First-principles data

Q: What does r2SCAN+rVV10 give for VSnPt2S8 in P3m1?
A: The magnetic moment is 0.09 μB/atom.